First-principles data

When Ir substituting for Co in Ba2CoZnN in P4/mmm (1 in 6) is calculated with DFT (r2SCAN), the DOS within ~0.4 eV of E_F is 0.583 states/eV per atom.
We ran hybrid DFT (HSE06) on the Zn_In defect (8-fold site) in Y-In compound Y₃In₄ in R-3 (1 in 16) and found that its DOS within ~0.4 eV of E_F is 0.505 states/eV per atom.
We ran WC on the V_W⁰ defect (site 6 of 6) in Zr-Ta-W compound ZrTaW₁₄ in Cmmm (32-atom cell) and found that its DOS within ~0.4 eV of E_F is 0.520 states/eV per atom.
When the Sn_Mg defect in hexagonal magnesium diboride (1 in 24) is calculated with HISS, the DOS within ~0.4 eV of E_F is 0.152 states/eV per atom.